{"compound": "In₀.₃₇₅Al₀.₆₂₅P/GaAs₀.₈₁₂₅P₀.₁₈₇₅ heterojunction on Al₀.₈₁₂₅Ga₀.₁₈₇₅As(110)", "method": "HSE06+SOC", "conduction band offset ΔEc (positive if lower in In₀.₃₇₅Al₀.₆₂₅P) [eV]": -0.060, "valence band offset ΔEv (positive if lower in GaAs₀.₈₁₂₅P₀.₁₈₇₅) [eV]": -0.729, "calculated band gap Eg of In₀.₃₇₅Al₀.₆₂₅P [eV]": 2.183, "calculated band gap Eg of GaAs₀.₈₁₂₅P₀.₁₈₇₅ [eV]": 1.394}